First-principles data

Calculations on a PRuTi(10-10) slab (P-62m) (5.4 Å film) with r2SCAN+SOC yield a work function Φ of 4.0 eV.

With PET-OMat-S (machine-learned potential), we obtain for a neutral Se interstitial (Se_i) in Mo3Se5Te3W (Pm) (24-atom cell, from the pure elements) (remark: doubtful: it includes the strain energy of another functional's geometry) a defect formation energy of 2.7 eV.

Calculations on a PbSn2Te3(010) slab (Immm) (6.3 Å film) with DFT-HSE06 yield an electron affinity (EA) of 3.2 eV.

Calculations on GaNZr2 (P63/mmc) with r2SCAN+SOC yield a DOS within ~0.4 eV of EF of 0.346 states/eV per atom.

With EAM (force field), we obtain for TiPtAuCu (I-4m2) a lowest zone-centre optic mode frequency (negative when imaginary) of 96.50 cm⁻¹.

With DFT-PBEsol, we obtain for an Al4Cu(10-11) slab (R-3m) (7.3 Å film) an E_surf of 1.0 J m⁻².

With DFT-r2SCAN, we obtain for the (10-11) surface plane of ThSi2 (thorium disilicide) (P6/mmm) (10.7 Å film) a work function Φ of 3.8 eV.

Calculations on Ge-site Ga (Ga_Ge) in BaGeLi2O4 (I-42m) (12.5% Ga) with rVV10 yield a net spin magnetic moment per cell of 1 μ_B and a highest spin moment of any atom of 0.130 μ_B.

With DFT-PBEsol, we obtain for a CuSr2(100) slab (I4/mmm) (9.5 Å film) an E_surf of 0.7 J m⁻².

With DFT-HSE06, we obtain for the (11-20) surface plane of V2AlC (vanadium aluminium carbide) (R3m) (8.6 Å film) (remark: doubtful: it includes the strain energy of another functional's geometry) an E_surf of 2.9 J m⁻².

With DFT-r2SCAN, we obtain for a neutral Ni vacancy in a sheet of NiTeS (36-atom cell) a thickness between the outermost atoms of 3.243 Å, an average outward movement of the atoms coordinating the defect site of -0.144 Å and a max. displacement of host atoms of 2.405 Å.

Calculations on Nb3WMo6 (P21/m) with DFT-PBEsol yield a lowest zone-centre optic mode frequency (negative when imaginary) of 115.3 cm⁻¹.

With DFT-HSE06, we obtain for Ag4NbPd10Ta (Cmmm) a DOS within ~0.4 eV of EF of 0.331 states/eV per atom and an enthalpy of mixing ΔH_mix from the I4/mmm end members NbPd5Ag2 and TaPd5Ag2 of 0.095 meV/atom.

With r2SCAN+D3(BJ), we obtain for the (110) surface plane of Sr2Ta2O7 (strontium pyrotantalate) (C2/m) (16.7 Å film) an E_vac − E_VBM of 6.3 eV.

With DFT-HSE06, we obtain for Ga-site Si (Si_Ga) in CuGa2LaPt4 (R-3m) (1 in 8) a DOS within ~0.4 eV of EF of 0.330 states/eV per atom.

With SevenNet-l3i5 (machine-learned potential), we obtain for a neutral Sc monovacancy (V_Sc) (next to 3 C) in CGa2NSc4 (P-3m1) (32-atom cell, from the pure elements) a defect formation energy of 4.4 eV.